First-principles data

In the lab, TiNiSn (F-43m) shows a thermal conductivity of 8 W/(m K) (half-Heusler, 298 K, total, approximate, steady state).
Q: What does Boltzmann equation in PET-MAD, on a structure that the potential relaxed and DFT didn't give for TiNiSn (F-43m, #216) (temperature: 300)?
A: The mean lattice thermal conductivity at 300 K by the Boltzmann equation in a learned potential is 16.91 W/(m K), the lattice thermal conductivity in its best direction at 300 K by the Boltzmann equation in a learned potential is 16.91 W/(m K), the lattice thermal conductivity in its worst direction at 300 K by the Boltzmann equation in a learned potential is 16.91 W/(m K), the ratio of the best direction's lattice thermal conductivity to the worst's at 300 K by the Boltzmann equation in a learned potential is 1.00, the mean lattice thermal conductivity with one isotope of each element at 300 K by the Boltzmann equation in a learned potential is 17.90 W/(m K) and the mean width of the phonons, as a share of their frequency, at 300 K by the Boltzmann equation in a learned potential is 0.58 %.

Task: estimate the HSE06+D3 result for K2TeSe (P31m, #157).
Answer: calculated least direct gap 1.85 eV, calculated band gap with spin-orbit coupling 0.92 eV, density 3.33 g/cm³ and energy above competing phases 39 meV/atom